Relaxed structures from a DFT study of interstitial H in a stack of amorphous HfO2 and amorphous SiO2 between TiN(001) electrodes with 1.7 more O per nm²

They can include metastable forms and reference structures, such as a clean host or a free molecule. Learned potentials proposed many of the starting structures, and made any amorphous part.

A periodic cell (HHf35N65O122Si24Ti65), relaxed in HSE06:
312
Lattice="10.79 0 0 0 10.79 0 -0.2897 2.055 31.5144" pbc="T T T"
N 10.601 1.154 0.043
N 1.464 3.591 0.035
N 0.6 7.741 0.05
N 6.414 0.301 0.075
N 3.957 1.955 0.068
N 8.095 2.768 0.145
N 5.575 4.439 0.059
N 9.735 5.299 0.119
N 7.226 6.873 0.136
N 4.708 8.562 0.106
N 8.9 9.421 0.069
N 2.287 10.246 0.093
Ti 4.355 10.637 0.125
Ti 5.991 2.318 0.214
Ti 3.515 4.043 0.185
Ti 1.076 5.72 0.186
Ti 5.105 6.51 0.19
Ti 2.678 8.14 0.187
N 8.511 0.704 2.125
Ti 10.606 1.098 2.108
N 1.851 1.533 2.109
Ti 3.891 1.921 2.147
Ti 8.168 2.766 2.135
N 10.168 3.193 2.1
N 3.518 4.013 2.148
N 7.674 4.828 2.125
N 1.012 5.677 2.137
Ti 3.096 6.079 2.117
N 5.183 6.512 2.148
Ti 7.289 6.922 2.139
N 9.329 7.349 2.109
N 2.669 8.178 2.134
N 6.848 9.004 2.096
N 0.186 9.839 2.082
N 4.359 10.657 2.142
Ti 6.449 0.301 2.171
N 6.02 2.356 2.156
Ti 1.402 3.525 2.171
Ti 5.661 4.44 2.199
Ti 9.678 5.276 2.154
Ti 0.55 7.803 2.182
Ti 4.806 8.601 2.19
Ti 8.896 9.409 2.158
Ti 2.246 10.315 2.152
N 10.582 1.126 4.245
Ti 6.016 2.311 4.204
N 8.096 2.777 4.244
N 1.446 3.602 4.236
Ti 3.515 4.046 4.232
N 5.593 4.433 4.249
N 9.746 5.255 4.231
Ti 1.081 5.709 4.21
Ti 5.133 6.527 4.227
N 7.268 6.918 4.243
N 0.607 7.765 4.222
N 4.775 8.586 4.244
Ti 6.884 9.039 4.221
N 8.929 9.416 4.228
Ti 0.175 9.828 4.249
N 6.442 11.059 4.246
Ti 8.467 0.732 4.338
Ti 1.889 1.536 4.321
N 3.924 1.948 4.266
Ti 10.161 3.201 4.303
Ti 7.657 4.803 4.3
N 3.114 6.101 4.253
Ti 9.366 7.304 4.309
Ti 2.661 8.142 4.251
N 2.274 10.257 4.255
Ti 4.394 10.666 4.26
N 6.017 2.349 6.336
Ti 1.409 3.58 6.318
N 3.517 4.034 6.327
Ti 5.632 4.464 6.289
Ti 9.724 5.283 6.299
N 1.037 5.694 6.348
N 5.195 6.509 6.317
Ti 0.629 7.792 6.276
N 2.713 8.179 6.327
Ti 4.827 8.56 6.289
Ti 8.92 9.378 6.306
N 4.36 10.657 6.349
Ti 6.435 11.046 6.322
N 8.517 0.69 6.368
Ti 10.625 1.092 6.369
N 1.86 1.549 6.376
Ti 3.899 1.982 6.418
Ti 8.096 2.79 6.382
N 10.153 3.19 6.403
N 7.682 4.845 6.376
Ti 3.172 6.084 6.393
Ti 7.235 6.903 6.373
N 9.345 7.332 6.392
N 6.872 9 6.394
N 0.205 9.829 6.387
Ti 2.274 10.297 6.352
N 5.586 4.439 8.336
N 4.842 8.601 8.348
Ti 4.459 10.577 8.312
Ti 8.441 0.679 8.405
Ti 1.843 1.584 8.407
Ti 5.996 2.325 8.399
Ti 10.186 3.294 8.423
N 1.424 3.654 8.44
Ti 3.502 4.116 8.377
Ti 7.636 4.757 8.425
N 9.767 5.25 8.401
Ti 1.057 5.738 8.425
Ti 5.182 6.538 8.384
Ti 9.435 7.278 8.445
N 0.639 7.777 8.407
Ti 2.683 8.153 8.368
N 8.956 9.396 8.391
Ti 0.144 9.765 8.444
N 6.424 11.049 8.448
N 10.607 1.108 8.542
N 3.923 1.952 8.516
N 3.138 6.131 8.537
N 7.286 6.907 8.526
N 8.088 2.764 8.579
Ti 6.918 9.073 8.571
N 2.342 10.261 8.609
O 3.012 8.144 10.292
O 8.524 0.683 10.433
O 5.938 2.441 10.386
O 5.283 6.424 10.423
O 0.299 9.893 10.421
O 3.247 4.131 10.549
O 7.639 4.756 10.464
O 9.299 7.101 10.503
O 1.75 1.96 10.58
Hf 3.917 2.152 10.648
O 1.136 5.88 10.55
O 7.142 8.894 10.574
O 10.154 3.063 10.65
Hf 7.263 6.771 10.746
Hf 7.846 2.746 10.889
Hf 10.618 1.014 10.995
Hf 3.402 6.303 10.986
Hf 2.22 9.767 11.08
O 3.934 10.923 11.32
Hf 1.147 4.006 11.362
Hf 10.614 7.091 11.996
Hf 7.865 10.124 12.075
O 1.566 8.139 12.291
O 1.289 11.096 12.45
O 6.805 1.08 12.524
O 9.421 1.004 12.612
O 4.315 2.394 12.595
O 10.595 5.093 12.636
O 2.573 5.358 12.662
O 9.34 8.742 12.691
O 8.028 3.401 12.83
O 7.09 6.655 12.838
O 4.078 7.42 12.789
O 6.029 9.47 13.039
Hf 4.904 11.263 13.268
O 1.476 3.051 13.361
O 5.198 4.773 13.387
Hf 3.531 3.841 13.845
Hf 7.085 4.805 13.907
Hf 2.356 7.124 13.965
Hf 5.675 7.683 13.989
Hf 8.163 1.726 14.106
O 0.086 7.282 14.097
Hf 1.681 1.01 14.249
O 3.228 10.212 14.283
O 8.228 10.388 14.318
Hf -0.075 4.385 14.575
O 3.513 1.864 14.717
Hf 9.749 8.874 14.703
O 10.007 2.51 14.852
O 8.885 5.323 15.004
O 1.723 5.447 14.988
O 0.229 10.506 15.013
O 5.925 11.636 15.013
O 7.075 3.263 15.35
O 4.106 7.062 15.315
O 6.439 6.07 15.445
O 7.917 8.196 15.461
O 5.457 9.093 15.656
O 4.215 3.982 15.781
O 1.948 8.143 15.763
Hf 7.127 10.2 16.121
O 8.291 1.242 16.153
Hf 3.565 9.329 16.159
O 1.326 1.838 16.287
Hf 4.759 2.034 16.354
Hf 8.217 6.486 16.561
Hf 10.292 11.715 16.557
O 0.056 4.779 16.662
O 10.054 7.494 16.737
Hf 4.822 5.665 16.755
Hf 1.178 6.496 16.825
O 9.186 9.938 16.939
O 3.535 11.207 16.9
H 2.91 5.673 16.951
Hf 7.761 2.875 17.32
O 6.293 11.892 17.5
O 5.957 3.933 17.692
O 9.698 2.447 17.835
O 6.56 6.759 17.822
Hf 2.115 1.484 18.132
O 8.556 4.847 18.127
O 6.713 9.472 18.118
O 0.643 10.78 18.094
O 3.879 2.574 18.256
O 1.201 8.151 18.266
O 3.85 8.975 18.316
Hf 10.093 8.9 18.402
Hf -0.159 4.093 18.559
O 4.214 6.342 18.611
O 1.234 5.653 18.728
Hf 5.519 7.953 19.028
O 1.275 2.928 19.142
O 8.902 7.482 19.183
O 7.356 2.26 19.303
Hf 5.469 3.128 19.439
Hf 6.948 11.012 19.372
Hf 2.222 9.144 19.61
O 8.863 10.413 19.941
Hf 2.706 5.802 20.044
Hf 8.217 5.853 20.038
O 2.656 11.214 19.951
O 5.205 11.95 20.132
O 0.259 9.252 20.373
O 9.93 4.692 20.515
O 6.757 4.383 20.582
O 4.327 4.595 20.61
O 5.994 6.761 20.644
O 2.91 7.654 20.628
O 6.181 9.424 20.608
Si 3.846 11.625 20.968
Si 9.897 10.082 21.174
Si 5.639 5.329 21.303
O 1.523 5.164 21.51
O 4.099 10.262 21.786
O 3.694 2.135 21.924
Si 0.108 4.541 21.901
O 10.566 11.355 21.875
O 8.202 6.249 21.952
Si 5.647 9.813 22.09
O 0.257 2.998 22.332
O 9.204 9.179 22.322
O 6.498 11.124 22.561
O 5.531 5.187 22.886
Si 0.373 1.556 22.998
O 10.187 5.233 23.173
O 5.613 8.725 23.268
O 1.914 11.947 23.336
Si 8.753 5.941 23.424
Si 3.314 1.921 23.528
O 6.48 2.813 23.492
O 0.563 8.446 23.643
Si 9.739 8.675 23.779
Si 6.176 12.061 23.873
O 3.133 9.152 24.042
Si 6.285 4.329 24.058
O 4.57 11.886 24.147
O 8.977 7.331 24.208
O 7.727 5.012 24.277
O 10.423 12.159 24.418
O 3.138 3.215 24.47
Si 4.57 8.556 24.498
Si 1.7 8.858 24.729
O 4.301 7.002 24.843
O 9.5 9.787 24.915
O 7.05 11.544 25.087
O 5.346 4.262 25.374
O 1.213 10.207 25.451
Si 10.54 10.907 25.466
Si 3.804 3.926 25.791
O 1.915 7.651 25.791
O 5.082 9.211 25.887
O 2.934 5.243 26.119
Si 3.257 6.797 26.089
Si 7.157 11.608 26.713
O 7.877 2.224 27.026
O 10.269 11.369 26.955
O 3.737 3.121 27.172
O 7.869 10.232 27.189
O 5.632 11.738 27.244
O 3.973 7.395 27.424
Si 4.907 8.735 27.453
O 8.249 4.827 27.648
O 8.696 7.518 27.658
O 1.711 12.43 27.689
O 10.197 3.01 27.864
Si 8.603 3.28 28.028
O 6.325 8.466 28.135
Si 7.909 8.896 28.14
Si 0.131 12.364 28.062
O 4.182 9.897 28.336
Si 2.838 2.546 28.406
Si 8.569 6.145 28.577
Si 5.014 11.277 28.664
O 3.945 12.402 29.244
O 2.109 3.52 29.441
O 8.126 2.939 29.527
O 9.828 5.673 29.501
O 8.659 9.297 29.513
O -0.07 11.809 29.541
O 7.37 6.525 29.603
O 6.244 11.059 29.638
Ti 8.182 2.789 31.335
Ti 1.681 3.598 31.303
Ti 9.938 5.295 31.313
Ti 9.004 9.349 31.305
Ti 7.301 6.847 31.398
Ti -0.13 11.852 31.378
N 2.813 8.152 31.477
Ti 6.556 11.122 31.483

A periodic cell (HHf35N65O122Si24Ti65), relaxed in HSE06:
312
Lattice="10.79 0 0 0 10.79 0 -0.2897 2.055 31.5144" pbc="T T T"
N 10.564 1.143 0.029
N 1.43 3.58 0.021
N 5.538 4.43 0.041
N 0.565 7.727 0.04
N 6.379 0.296 0.06
N 3.92 1.942 0.054
N 8.062 2.761 0.127
N 9.698 5.29 0.107
N 7.191 6.86 0.119
N 4.67 8.556 0.089
N 8.871 9.415 0.054
N 2.259 10.242 0.084
Ti 4.318 10.628 0.098
Ti 5.957 2.303 0.198
Ti 3.478 4.037 0.163
Ti 1.041 5.706 0.166
Ti 5.066 6.501 0.166
Ti 2.641 8.125 0.166
N 8.471 0.693 2.11
Ti 10.568 1.088 2.1
N 1.813 1.521 2.091
Ti 3.859 1.914 2.128
N 5.98 2.346 2.138
Ti 8.119 2.75 2.117
N 10.129 3.181 2.079
N 3.479 3.999 2.126
N 7.634 4.816 2.106
Ti 9.636 5.26 2.136
N 0.974 5.664 2.114
Ti 3.063 6.065 2.091
N 5.146 6.5 2.126
Ti 7.247 6.908 2.114
N 9.29 7.337 2.093
N 2.631 8.166 2.114
N 6.809 8.991 2.078
Ti 8.856 9.399 2.145
N 0.15 9.826 2.064
Ti 2.208 10.304 2.13
N 4.32 10.645 2.121
Ti 6.411 0.29 2.155
Ti 1.364 3.509 2.154
Ti 5.622 4.432 2.182
Ti 0.511 7.793 2.168
Ti 4.769 8.583 2.173
N 10.537 1.107 4.223
N 3.882 1.928 4.245
Ti 5.97 2.292 4.176
N 8.053 2.762 4.226
N 1.405 3.583 4.208
Ti 3.472 4.025 4.208
N 5.551 4.417 4.227
N 9.702 5.238 4.206
Ti 1.034 5.697 4.189
N 3.072 6.084 4.236
Ti 5.095 6.515 4.203
N 7.225 6.903 4.225
N 0.562 7.748 4.2
Ti 2.614 8.13 4.236
N 4.732 8.573 4.225
Ti 6.843 9.025 4.183
N 8.886 9.401 4.212
Ti 0.131 9.806 4.22
N 2.232 10.24 4.232
N 6.4 11.042 4.233
Ti 8.42 0.716 4.32
Ti 1.853 1.51 4.301
Ti 10.119 3.184 4.274
Ti 7.613 4.788 4.281
Ti 9.322 7.288 4.289
Ti 4.356 10.65 4.254
Ti 0.584 7.768 6.248
N 8.47 0.668 6.348
Ti 10.579 1.071 6.335
N 1.816 1.524 6.345
N 5.972 2.327 6.321
Ti 1.356 3.558 6.286
N 3.473 4.01 6.29
Ti 5.59 4.444 6.266
Ti 9.664 5.258 6.268
N 0.988 5.673 6.32
N 5.149 6.489 6.286
N 2.668 8.158 6.31
Ti 4.787 8.543 6.275
Ti 8.861 9.362 6.282
Ti 2.235 10.266 6.339
N 4.315 10.636 6.336
Ti 6.387 11.023 6.308
Ti 3.857 1.958 6.391
Ti 8.049 2.76 6.358
N 10.102 3.167 6.373
N 7.633 4.826 6.359
Ti 3.136 6.065 6.381
Ti 7.175 6.894 6.361
N 9.293 7.311 6.367
N 6.825 8.982 6.373
N 0.159 9.806 6.365
Ti 3.472 4.036 8.324
N 5.535 4.415 8.323
Ti 5.176 6.532 8.346
Ti 2.631 8.153 8.346
N 4.8 8.58 8.338
Ti 4.424 10.565 8.312
Ti 8.393 0.673 8.383
Ti 1.792 1.545 8.37
Ti 5.951 2.321 8.389
Ti 10.127 3.262 8.387
N 1.369 3.619 8.394
Ti 7.603 4.724 8.414
N 9.711 5.223 8.373
Ti 0.957 5.705 8.38
Ti 9.365 7.258 8.418
N 0.586 7.749 8.381
N 8.902 9.379 8.363
Ti 0.086 9.72 8.419
N 6.388 11.027 8.432
N 10.555 1.084 8.496
N 3.881 1.916 8.485
N 3.084 6.091 8.461
N 7.238 6.894 8.512
N 8.039 2.74 8.565
Ti 6.882 9.052 8.62
N 2.285 10.227 8.593
O 2.944 8.092 10.317
O 8.501 0.678 10.414
O 5.877 2.429 10.389
O 7.584 4.733 10.439
O 0.228 9.864 10.377
O 1.705 1.874 10.478
O 3.155 4.022 10.502
O 1.062 5.822 10.474
O 5.219 6.474 10.452
O 9.223 7.081 10.472
Hf 3.871 2.076 10.631
O 10.106 3.035 10.607
Hf 3.285 6.131 10.618
O 7.145 8.88 10.553
Hf 7.193 6.725 10.768
Hf 10.61 0.984 10.942
Hf 7.779 2.724 10.947
Hf 2.188 9.797 10.993
O 3.976 10.838 11.155
Hf 1.043 3.941 11.306
Hf 10.53 7.09 11.942
Hf 7.933 10.153 12.059
O 1.444 8.204 12.252
O 1.311 11.107 12.383
O 6.875 1.153 12.485
O 2.796 5.603 12.54
O 9.458 1.029 12.578
O 4.095 2.197 12.632
O 10.618 5.08 12.566
O 9.357 8.772 12.694
O 8.026 3.482 12.85
O 7.114 6.622 12.863
O 6.117 9.48 12.947
O 5.262 4.518 13.092
O 1.578 3.11 13.193
Hf 4.99 11.23 13.205
Hf 3.511 3.953 13.79
Hf 2.204 7.166 13.814
Hf 6.949 4.783 13.982
O -0.089 7.101 14.037
Hf 8.301 1.788 14.081
O 4.117 7.704 14.105
Hf 1.795 1.109 14.192
Hf 6.118 7.881 14.212
O 3.301 10.423 14.172
O 8.239 10.418 14.316
Hf -0.123 4.63 14.618
Hf 9.837 8.895 14.742
O 10.047 2.731 14.756
O 1.891 5.469 14.874
O 0.247 10.617 14.894
O 3.485 2.14 14.951
O 5.895 11.633 14.985
O 8.8 5.306 15.178
O 6.986 3.191 15.345
O 7.958 8.168 15.394
O 6.337 6.171 15.482
O 1.756 8.233 15.484
O 4.462 4.269 15.569
O 5.593 9.132 15.782
Hf 3.559 9.171 15.91
O 8.419 1.336 16.105
O 1.387 1.777 16.246
Hf 5.059 2.364 16.198
Hf 7.191 10.363 16.214
Hf 10.384 11.722 16.549
O 0.299 4.865 16.649
Hf 8.242 6.548 16.69
O 10.137 7.488 16.729
O 3.637 7.285 16.847
O 9.28 9.905 16.794
Hf 1.606 6.538 16.886
H 2.85 5.131 17.019
Hf 4.785 5.654 16.988
O 3.327 10.681 17.069
Hf 7.888 2.937 17.375
O 6.478 1.179 17.474
O 6.065 3.931 17.57
O 9.818 2.489 17.835
Hf 2.271 1.331 18.035
O 4.044 2.415 17.99
O 6.494 6.739 17.951
O 8.681 4.882 18.085
O 0.549 10.819 18.09
O 1.403 8.264 18.208
O 6.973 9.664 18.223
Hf 10.248 8.896 18.301
Hf 0.098 4.098 18.492
O 4.23 5.129 18.85
O 1.331 5.749 18.837
O 1.538 2.944 19.023
O 4.182 8.83 19.035
O 8.831 7.504 19.065
O 7.365 2.486 19.319
Hf 5.954 8.186 19.258
Hf 5.325 3.4 19.383
Hf 7.049 11.275 19.471
Hf 2.356 9 19.784
Hf 8.407 5.78 20.001
O 2.691 11.158 19.959
O 5.207 1.349 20.145
O 8.926 10.708 20.085
Hf 2.737 5.552 20.268
O 0.208 9.186 20.3
O 6.723 4.684 20.443
O 10.038 4.618 20.469
O 5.653 6.948 20.838
O 2.649 7.401 20.818
O 6.488 9.593 20.753
Si 3.878 11.635 20.954
O 4.386 4.486 21.127
Si 9.967 10.101 21.179
Si 5.659 5.463 21.449
O 1.594 4.719 21.619
O 4.223 10.267 21.747
Si 0.083 4.369 21.92
O 8.265 6.214 21.916
O 3.581 2.068 21.959
O 0.094 11.153 21.98
Si 5.768 9.925 22.161
O 9.218 9.218 22.325
O -0.088 2.84 22.354
O 6.527 11.29 22.603
O 5.799 5.39 23.04
O 10.267 5.238 23.127
Si 0.34 12.285 23.097
Si 8.827 5.922 23.403
O 5.701 8.868 23.367
Si 3.327 2.02 23.578
O 6.481 2.909 23.596
O 0.591 8.47 23.618
O 1.863 12.179 23.616
Si 9.763 8.675 23.761
Si 6.169 12.158 23.936
O 3.153 9.211 24.039
Si 6.407 4.422 24.183
O 9.024 7.316 24.165
O 4.567 11.951 24.194
O 3.312 3.377 24.448
O 7.913 4.975 24.356
Si 4.597 8.649 24.529
O 10.289 12.06 24.45
Si 1.716 8.883 24.71
O 4.345 7.089 24.876
O 9.496 9.688 24.984
O 7.039 11.563 25.118
O 5.466 4.385 25.507
O 1.202 10.204 25.462
Si 10.503 10.843 25.511
Si 3.905 4.015 25.827
O 1.929 7.672 25.767
O 5.052 9.299 25.941
Si 3.284 6.86 26.101
O 3.001 5.303 26.172
Si 7.144 11.625 26.733
O 7.881 2.232 27.033
O 10.27 11.328 27.002
O 3.753 3.153 27.176
O 7.85 10.247 27.206
O 5.622 11.78 27.27
O 3.948 7.46 27.46
Si 4.883 8.791 27.491
O 8.252 4.83 27.635
O 8.664 7.527 27.654
O 1.72 12.441 27.689
O 10.203 3.005 27.862
Si 8.611 3.287 28.02
Si 7.887 8.906 28.142
Si 0.139 12.36 28.062
O 6.3 8.497 28.17
Si 2.837 2.581 28.392
O 4.161 9.945 28.387
Si 8.549 6.149 28.562
Si 5.003 11.32 28.686
O 3.94 12.453 29.264
O 2.081 3.542 29.425
O 8.121 2.949 29.518
O 9.803 5.68 29.496
O 8.65 9.294 29.513
O -0.064 11.817 29.548
O 7.34 6.514 29.585
O 6.243 11.083 29.644
Ti 8.154 2.785 31.318
Ti 1.649 3.597 31.276
Ti 9.896 5.281 31.302
Ti 8.979 9.338 31.297
Ti 7.263 6.835 31.373
Ti -0.173 11.856 31.371
N 2.774 8.143 31.452
Ti 6.533 11.122 31.483

A periodic cell (HHf35N65O122Si24Ti65), relaxed in HSE06:
312
Lattice="10.79 0 0 0 10.79 0 -0.2897 2.055 31.5144" pbc="T T T"
N 10.57 1.109 0.041
N 1.436 3.544 0.045
N 6.383 0.257 0.077
N 3.927 1.909 0.083
N 8.064 2.725 0.148
N 5.544 4.395 0.067
N 9.702 5.259 0.132
N 7.197 6.826 0.141
N 0.569 7.695 0.057
N 4.675 8.519 0.113
N 8.873 9.378 0.068
N 2.263 10.206 0.098
Ti 4.325 10.591 0.129
Ti 5.963 2.269 0.223
Ti 3.483 4.001 0.194
Ti 1.044 5.676 0.195
Ti 5.071 6.465 0.196
Ti 2.647 8.091 0.193
N 8.477 0.657 2.131
Ti 10.574 1.049 2.118
N 1.818 1.485 2.115
Ti 8.132 2.714 2.142
N 10.134 3.147 2.103
N 7.64 4.782 2.133
N 0.979 5.63 2.142
Ti 3.065 6.033 2.123
Ti 7.254 6.878 2.141
N 9.296 7.304 2.12
N 2.636 8.132 2.143
N 6.814 8.956 2.099
N 0.154 9.792 2.083
N 4.326 10.61 2.148
Ti 6.416 0.251 2.177
Ti 3.858 1.876 2.155
N 5.986 2.31 2.163
Ti 1.368 3.475 2.181
N 3.484 3.966 2.156
Ti 5.627 4.397 2.211
Ti 9.641 5.23 2.159
N 5.15 6.465 2.157
Ti 0.513 7.761 2.192
Ti 4.777 8.549 2.2
Ti 8.859 9.366 2.164
Ti 2.215 10.269 2.153
N 10.543 1.074 4.248
Ti 5.98 2.259 4.206
N 8.058 2.729 4.25
N 1.411 3.55 4.238
Ti 3.481 3.993 4.236
N 9.708 5.206 4.236
Ti 1.042 5.667 4.213
Ti 5.096 6.482 4.236
N 0.567 7.715 4.231
Ti 6.851 8.99 4.215
N 8.892 9.368 4.238
Ti 0.135 9.77 4.24
Ti 8.429 0.684 4.347
Ti 1.854 1.473 4.329
N 3.889 1.895 4.272
Ti 10.122 3.152 4.301
N 5.556 4.384 4.257
Ti 7.615 4.755 4.309
N 3.076 6.051 4.271
N 7.231 6.87 4.256
Ti 9.331 7.255 4.325
Ti 2.617 8.096 4.271
N 4.737 8.539 4.256
N 2.236 10.205 4.26
Ti 4.362 10.615 4.276
N 6.407 11.007 4.259
Ti 1.362 3.526 6.318
N 3.478 3.978 6.324
Ti 5.594 4.413 6.298
Ti 9.676 5.229 6.305
N 5.153 6.456 6.324
Ti 0.59 7.733 6.285
N 2.673 8.124 6.35
Ti 4.791 8.508 6.312
Ti 8.868 9.328 6.315
Ti 6.39 10.99 6.338
N 8.478 0.637 6.375
Ti 10.592 1.042 6.365
N 1.822 1.492 6.375
Ti 3.856 1.923 6.418
N 5.979 2.294 6.351
Ti 8.06 2.73 6.38
N 10.11 3.136 6.403
N 7.64 4.794 6.39
N 0.995 5.642 6.359
Ti 3.138 6.031 6.426
Ti 7.183 6.862 6.397
N 9.3 7.28 6.402
N 6.83 8.95 6.407
N 0.166 9.773 6.396
Ti 2.24 10.234 6.369
N 4.319 10.602 6.362
Ti 4.42 10.529 8.338
Ti 8.409 0.646 8.408
Ti 1.787 1.503 8.402
Ti 5.967 2.283 8.422
Ti 10.136 3.234 8.424
N 1.378 3.584 8.42
Ti 3.475 4.009 8.363
N 5.541 4.384 8.353
Ti 7.603 4.686 8.448
N 9.719 5.194 8.409
Ti 0.973 5.671 8.439
Ti 5.164 6.499 8.391
N 0.591 7.719 8.42
Ti 2.624 8.121 8.395
N 4.798 8.549 8.383
N 8.913 9.35 8.395
N 10.56 1.055 8.526
N 3.887 1.883 8.506
N 3.09 6.057 8.535
N 7.246 6.864 8.543
Ti 9.389 7.229 8.453
Ti 0.099 9.701 8.459
N 6.394 10.995 8.462
N 8.049 2.708 8.59
Ti 6.893 9.033 8.639
N 2.288 10.195 8.615
O 5.885 2.398 10.401
O 2.878 8.036 10.393
O 0.245 9.857 10.425
O 8.528 11.435 10.447
O 1.702 1.848 10.533
O 3.168 3.988 10.54
O 7.587 4.706 10.464
O 1.053 5.768 10.524
O 5.214 6.439 10.49
O 9.249 7.058 10.544
Hf 3.867 2.038 10.64
O 10.111 3.021 10.634
O 7.169 8.862 10.576
Hf 3.286 6.092 10.719
Hf 7.202 6.709 10.757
Hf 10.608 0.981 11.02
Hf 7.793 2.693 10.998
Hf 2.153 9.726 11.109
O 3.931 10.796 11.221
Hf 1.049 3.921 11.386
Hf 10.459 7.035 12.091
Hf 7.949 10.155 12.072
O 1.384 8.102 12.42
O 6.855 1.15 12.466
O 1.273 11.049 12.461
O 9.412 1.156 12.632
O 4.133 2.181 12.626
O 2.644 5.469 12.608
O 10.58 5.009 12.653
O 9.416 8.839 12.751
O 7.952 3.505 12.881
O 7.169 6.631 12.865
O 6.162 9.529 12.934
O 5.169 4.526 13.044
O 1.558 2.995 13.248
Hf 4.937 11.182 13.213
O 4.212 7.632 13.496
Hf 3.48 3.848 13.792
Hf 6.82 4.831 13.926
Hf 2.385 7.165 13.908
Hf 8.092 1.789 14.129
Hf 6.045 7.889 14.143
O 10.246 6.937 14.191
O 3.284 10.353 14.239
Hf 1.768 1.083 14.251
O 8.261 10.448 14.369
Hf 10.498 4.826 14.717
Hf 9.834 8.965 14.813
O 3.515 2.03 14.901
O 5.96 11.64 14.913
O 9.709 2.908 15.003
O 1.695 5.554 14.97
O 0.188 10.763 14.979
O 6.781 3.201 15.263
O 5.989 6.188 15.26
O 1.592 8.404 15.347
O 7.913 8.205 15.486
O 4.258 4.189 15.638
O 8.519 5.181 15.607
O 5.396 9.144 15.693
Hf 3.418 9.365 16.131
O 1.277 2.045 16.203
Hf 4.979 2.237 16.236
O 3.491 7.208 16.195
Hf 7.099 10.298 16.182
O 8.205 1.417 16.259
Hf 10.26 1.149 16.541
O 10.239 7.764 16.746
O 0.093 5.164 16.755
Hf 1.493 6.708 16.849
Hf 4.754 5.737 16.853
Hf 8.421 6.765 16.924
O 9.243 10.067 16.855
O 3.263 11.141 16.907
Hf 8.049 3.403 16.992
H 2.797 5.244 17.321
O 6.091 4.055 17.54
O 6.049 11.602 17.456
O 6.55 6.824 17.698
O 9.848 2.779 17.768
Hf 2.164 1.672 18.011
O 1.524 8.596 18.037
O 4.048 2.627 18.095
O 6.964 9.418 18.114
O 0.522 11.105 18.105
O 8.642 5.035 18.287
Hf 10.288 9.162 18.335
O 4.092 9.134 18.484
Hf -0.01 4.359 18.615
O 4.296 6.454 18.727
O 7.439 2.304 18.928
O 1.162 6.114 18.861
O 1.558 3.311 19.047
O 8.968 7.55 18.996
Hf 5.664 8.03 19.043
Hf 7.007 11.094 19.236
Hf 5.664 3.204 19.291
Hf 2.462 9.263 19.667
O 8.97 10.463 19.873
O 2.729 11.405 19.882
Hf 2.755 5.83 20.025
Hf 8.343 5.992 20.148
O 5.341 12.1 20.123
O 0.39 9.343 20.305
O 6.938 4.398 20.546
O 4.478 4.609 20.536
O 10.052 4.811 20.595
O 6.215 6.755 20.613
O 6.297 9.502 20.574
O 2.948 7.678 20.661
Si 3.938 11.769 20.893
Si 9.985 10.124 21.117
Si 5.773 5.316 21.252
O 1.653 5.206 21.582
O 4.159 10.34 21.642
O 3.774 2.21 21.929
O -0.191 11.392 21.879
Si 0.23 4.604 21.967
Si 5.705 9.896 22.025
O 8.332 6.329 22.054
O 9.298 9.17 22.24
O 0.352 3.036 22.313
O 6.543 11.19 22.541
O 5.657 5.195 22.841
Si 0.446 1.593 22.98
O 5.64 8.794 23.194
O 10.289 5.24 23.265
O 1.984 11.951 23.292
Si 3.371 1.944 23.508
O 6.586 2.845 23.54
Si 8.867 5.978 23.519
O 0.641 8.527 23.584
Si 9.817 8.729 23.727
Si 6.235 12.094 23.873
O 3.194 9.235 24.009
Si 6.362 4.37 24.065
O 4.628 11.921 24.137
O 7.793 5.071 24.338
O 9.106 7.39 24.26
Si 4.622 8.603 24.439
O 10.517 12.239 24.417
O 3.164 3.219 24.47
Si 1.762 8.923 24.687
O 4.335 7.044 24.762
O 9.555 9.874 24.827
O 7.089 11.524 25.081
O 5.375 4.304 25.35
O 1.262 10.25 25.44
Si -0.195 10.962 25.435
O 1.962 7.694 25.726
Si 3.835 3.951 25.771
O 5.149 9.221 25.842
Si 3.296 6.827 26.012
O 2.964 5.276 26.06
Si 7.193 11.592 26.703
O 10.29 11.383 26.932
O 7.912 2.208 27.015
O 3.747 3.161 27.167
O 7.904 10.216 27.186
O 5.672 11.74 27.242
O 4.011 7.402 27.355
Si 4.937 8.742 27.403
O 8.246 4.806 27.656
O 8.704 7.493 27.671
O 1.723 12.436 27.68
O 10.208 3.004 27.9
Si 8.61 3.261 28.036
O 6.338 8.461 28.116
Si 7.922 8.878 28.134
Si 0.145 12.355 28.064
O 4.192 9.898 28.278
Si 2.853 2.553 28.389
Si 8.559 6.121 28.586
Si 5.021 11.269 28.643
O 3.954 12.397 29.221
O 2.111 3.503 29.442
O 8.105 2.905 29.525
O 9.808 5.642 29.52
O 8.652 9.269 29.521
O -0.061 11.775 29.536
O 7.351 6.499 29.605
O 6.223 11.021 29.646
Ti 8.154 2.747 31.331
Ti 1.659 3.56 31.291
Ti 9.905 5.242 31.328
Ti 8.98 9.309 31.309
Ti 7.268 6.804 31.398
Ti -0.161 11.816 31.376
N 2.78 8.108 31.483
Ti 6.53 11.082 31.49
